DFT results

With ωB97X-D3(BJ), we obtain for the reactant complex (RC) for TiBr$_{4}$ + CH$_{3}$CH(CH$_{3}$)OH → Ti(CH$_{3}$CH(CH$_{3}$)O)Br$_{3}$ + HBr (protolysis, gas phase) (singlet) a d(H–Br) for the bond formed by the reaction of 2.61 Å and a Mayer bond order (MBO) of the H–Br bond created during the reaction of 0.03. Calculations on the reactant complex of the gas-phase reaction MoO2Br2 + Si(OH)(OSiH3)3 → MoO2(OSi(OSiH3)3)Br + HBr (singlet; second reactant: a molecular model of a lone silanol; surface modeled: silica) with ωB97X-D3(BJ) yield a d(H–Br) for the bond formed by the reaction of 2.80 Å and a Mayer bond order (MBO) of the H–Br bond created during the reaction of 0.00. With ωB97X-D3(BJ), we obtain for an intermediate of the proton-transfer (protolysis) reaction MoO$_{2}$Br$_{2}$ + N$_{2}$H$_{4}$ → MoO$_{2}$(NH$_{2}$NH)Br + HBr in the gas phase (singlet, whose only reacting bonds are the old H-N and the new Mo-N) a d(H–Br) for the bond formed by the reaction of 2.06 Å and a Mayer bond order (MBO) of the H–Br bond created during the reaction of 0.31. Calculations on the transition state for the gas-phase silylation reaction TiBr$_{4}$ + SiH$_{4}$ → Ti(SiH$_{3}$)Br$_{3}$ + HBr (singlet path) with ωB97X-D3(BJ) yield an incipient H–Br bond distance of 1.51 Å and a Mayer bond order of the forming H-Br bond of 0.67. Calculations on the transition state of the gas-phase protolysis MoO2Br2 + HCl → MoO2BrCl + HBr (singlet path) with ωB97X-D3(BJ) yield an incipient H–Br bond distance of 1.62 Å and a Mayer bond order of the forming H-Br bond of 0.55. Calculations on the transition state of the gas-phase silylation MoO2Br2 + SiHCl3 → MoO2(SiCl3)Br + HBr (singlet path) with ωB97X-D3(BJ) yield an incipient H–Br bond distance of 1.53 Å and a Mayer bond order of the forming H-Br bond of 0.64. Calculations on the formation of ScBr$_{2}$ and HBr from ScBr$_{3}$ and a free H atom via gas-phase abstraction with ωB97X-D3(BJ) yield a length of the new hydrogen–bromine bond in the second reaction product of 1.42 Å and a MBO(H–Br) for the new bond in the second product of 0.99. With ωB97X-D3(BJ), we obtain for the transition state of the gas-phase protolysis NbBr5 + HCOOH → Nb(HCOO)Br4 + HBr (singlet path) an incipient H–Br bond distance of 1.43 Å and a Mayer bond order of the forming H-Br bond of 0.95.